First-principles data

a free-standing (111) film of 3 cation layers cut from polar orthorhombic (Pca21) ZrO2, polar axis c, with 4 H2O taken up on each face and 1 × (H⁺ taken off on the positive face and H⁺ added on the negative face) per 46 Å² cell; HSE06 on r2SCAN+rVV10 geometries (remark: not checked against measurements; some molecules are loosely bound and turn easily; sensitive to the arrangement of H; the k-mesh can miss a band edge); χ (P⁺ surface): 1.39 eV; EA (negative polar face): 0.66 eV
a free-standing (110) film of 6 cation layers cut from rutile (P42/mnm) TiO2, 2×1 cell, bare, doped with 1 Mg for Ti and 1 O vacancy per 38 Å² cell, dopants in the second cation layer; one-shot HSE06 on r2SCAN+rVV10 orbitals and geometries (remark: not checked against measurements; one-shot gaps come out too wide in this compound; the k-mesh can miss a band edge); electron affinity (EA) at the face closest to the dopants: 3.84 eV; EA (far face): 4.59 eV; calculated band-gap energy (counting any surface states): 3.68 eV
a free-standing (101) film of 6 cation layers cut from anatase (I41/amd) TiO2, 2×1 cell, bare, doped with 1 Ge for Ti per 39 Å² cell, dopants in the outermost cation layer; one-shot HSE06 on r2SCAN+rVV10 orbitals and geometries (remark: not checked against measurements; one-shot gaps come out too wide in this compound; the k-mesh can miss a band edge); electron affinity (EA) at the face closest to the dopants: 4.37 eV; EA (far face): 4.26 eV; calculated band-gap energy (counting any surface states): 4.14 eV
unsupported (111) thin film of brookite-phase TiO<sub>2</sub> with 4 cation layers, 4 adsorbed HF per face per 74 Å² surface unit cell, indices based on a 9.2 × 5.4 × 5.1 Å unit cell; one-shot HSE06 on r2SCAN+rVV10 orbitals and geometries (remark: not checked against measurements; sensitive to the arrangement of H; one-shot gaps come out too wide in this compound; the k-mesh can miss a band edge); electron affinity referenced to the mean vacuum level of the two surfaces: 4.48 eV; calculated band-gap energy (counting any surface states): 4.43 eV
unsupported 4-cation-layer (111) slab cleaved from ferroelectric o-Hf<sub>0.5</sub>Zr<sub>0.5</sub>O<sub>2</sub> (Pca21), P<sub>s</sub> along c, interleaved Hf and Zr atomic layers, each surface carrying 4 H<sub>2</sub>O and the positive one donating 1 H⁺ to the negative one, counts per 45 Å² cell; one-shot HSE06 on r2SCAN+rVV10 orbitals and geometries (remark: not checked against measurements; some molecules are loosely bound and turn easily; sensitive to the arrangement of H; the k-mesh can miss a band edge); electron affinity of the P+ face measured from the bulk E<sub>C</sub>: 1.24 eV
freestanding anatase-phase (I41/amd) TiO<sub>2</sub> nanosheet with (101) faces and 6 cation layers, Gd-doped on Ti sites in a 2×1 cell, 2 Gd and 1 O vacancy per 39 Å² cell, bare, dopants in the outermost cation layer; one-shot HSE06 on r2SCAN+rVV10 orbitals and geometries (remark: not checked against measurements; one-shot gaps come out too wide in this compound; the k-mesh can miss a band edge; 4f levels left out); electron affinity (EA) at the face closest to the dopants: 2.89 eV; EA (far face): 4.24 eV; calculated band-gap energy (counting any surface states): 4.15 eV
t-HfO<sub>2</sub> (001) slab in vacuum (P42/nmc, 2 cation layers), 2 adsorbed H<sub>2</sub>O per face per 25 Å² surface unit cell, indices based on a 3.6 × 3.6 × 5.2 Å unit cell; r2SCAN+rVV10 (remark: not checked against measurements; it may have no barrier to the lower form; sensitive to the arrangement of H; only metastable; the k-mesh can miss a band edge); electron affinity (E<sub>vac</sub> − bulk E<sub>C</sub>), higher-E<sub>vac</sub> face: 0.71 eV; electron affinity from the bulk CBM at the surface with the lower vacuum level: 0.23 eV
P-3m1 hexagonal La<sub>2</sub>O<sub>3</sub> (11-20) film, free-standing, 8 cation layers, 4 adsorbed H<sub>2</sub>O per face per 41 Å² surface unit cell, indices based on a 3.9 × 3.9 × 6.1 Å unit cell; r2SCAN+rVV10 (remark: not checked against measurements; some molecules are loosely bound and turn easily; sensitive to the arrangement of H; the k-mesh can miss a band edge); electron affinity (E<sub>vac</sub> − bulk E<sub>C</sub>), higher-E<sub>vac</sub> face: 1.42 eV; electron affinity from the bulk CBM at the surface with the lower vacuum level: 1.23 eV